DFT results

formula & space group & case & method & remark & IP [eV] \\
\hline
Cd5S3Te2 & Imm2 & (100) surface, 8.6 Å film & r2SCAN & - & 6.0 \\
SbInSeTe2 & R3m & sheet, 1 layer & r²SCAN+D3(BJ) & doubtful & 5.0 \\
lithium zinc orthophosphate & I$\bar{4}$ & (100) facet, 7.1 Å film & r2SCAN & doubtful: the cell isn't fully relaxed & 8.0 \\
Cd$_{3}$SeTe$_{4}$Zn$_{2}$ & Imm2 & (010) facet, 8.8 Å film & PBEsol & - & 5.2 \\
indium orthoarsenate & I4$_{1}$/amd & (110) facet, 9.7 Å film & HSE06 & - & 9.1 \\
iron(II) diphosphate & P2$_{1}$/c & (010) facet, 9.8 Å film & r²SCAN+rVV10 & - & 4.3 \\
PbSnTe2 & - & (11-20) film, about 9 Å thick ({110} on the underlying cubic axes), with Se for the outermost Te & PBEsol & - & 4.6 \\
Ga$_{5}$N$_{2}$P$_{2}$Sb & R3m & (11$\bar{2}$0) facet, 7.3 Å film & PBEsol & - & 4.5 \\
FeTeO3F & P21/c & (001) surface, 6.2 Å film & HSE12s & not the ground state & 6.8 \\
GeLi$_{2}$PbSe$_{4}$ & I$\bar{4}$2m & (100) facet, 6.8 Å film & HSE06 & - & 6.6 \\
disodium peroxide & P6$_{3}$/mmc & (11$\bar{2}$0) facet, 9.2 Å film & TASK & - & 2.9 \\
Rb3K2AgSb2 & R-3m & (11-20) surface, 9.1 Å film & AM05 & - & 2.0 \\
Ga$_{5}$In$_{3}$S$_{4}$Se$_{4}$ & Pm & two-dimensional crystal, 2 layers & rVV10 & doubtful & 5.7 \\
uranyl metaborate & C2/c & two-dimensional crystal, 1 layer & r²SCAN+D3(BJ) & - & 8.2 \\
LiSe$_{2}$V & R3m & (11$\bar{2}$0) facet, 6.7 Å film & LDA & - & 5.2 \\
SbSe2 & C2/m & sheet, 2 layers & TASK & doubtful & 5.0 \\
PtSi$_{2}$Zr$_{2}$ & P4/mbm & (100) facet, 6.3 Å film & HSE06 & - & 3.9 \\
K2SrZn2S4 & C2/m & (010) surface, 8.0 Å film & vdW-DF3-opt1 & - & 4.5 \\
Pt$_{2}$S$_{3}$Se & - & two-dimensional crystal & r²SCAN+D3(BJ) & doubtful & 6.6 \\
BiLaNi & F$\bar{4}$3m & (110) facet, 7.0 Å film & HSEsol & - & 3.6 \\
silicon(IV) sulfide & - & gallium dopant on a silicon site (Ga$_\text{Si}$) in a sheet, 4.17% Ga & HSE06 & - & 6.9 \\
KBaSb & F-43m & (110) surface, 11.5 Å film & LAK & - & 3.2 \\
Ca$_{2}$GeS$_{4}$ & Fddd & (001) facet, 11.3 Å film & HSE06 & - & 6.8 \\
MgCrF6 & P312 & (11-20) surface, 9.6 Å film & r2SCAN & - & 8.8 \\
Au$_{5}$Cs$_{4}$K & P4/mmm & (110) facet, 8.8 Å film & WC & - & 3.3 \\
Pb5S3Se2 & I4/mmm & (110) surface, 6.0 Å film & PBEsol & - & 4.3 \\
dibarium silicate & P2$_{1}$/m & (010) facet, 8.5 Å film & PBEsol & - & 5.4 \\
YLuO3 & R3c & (11-20) surface, 5.7 Å film & r²SCAN+D3(BJ) & - & 5.7 \\
S$_{6}$SnTiZr & - & neutral antisite zirconium on the tin sublattice (Zr$_\text{Sn}$) in a sheet, 36-atom cell & vdW-DF3-opt1 & - & 6.5 \\
magnesium germanium nitride & I$\bar{4}$2d & (110) facet, 8.3 Å film & revTPSS & - & 5.3 \\
CdHgTe$_{4}$Zn$_{2}$ & Cm & (010) facet, 8.8 Å film & r2SCAN & - & 5.5 \\
Au$_{2}$ORb$_{4}$ & C2/m & (010) facet, 4.3 Å film & vdW-DF-cx & - & 2.2 \\